First-principles data

According to optB88-vdW//rev-vdW-DF2, the loss of one H atom from adsorbed CH3CH2I to the Mo(110) surface, leaving CH3CHI* and H*, at a fluorine precoverage of 10.7 atoms per nm² (slab area 1.12 × 10⁻¹⁴ cm² per cell) (remark: the same calculation in rev-vdW-DF2 missed its lab check on clean surfaces' barriers; the layer rearranges into a higher form than its reference, and a lower one may exist; an adsorbed state may be short-lived; the layer has a lower arrangement that the search missed) has an activation energy of the reverse reaction from the separately adsorbed products of 1.07 eV.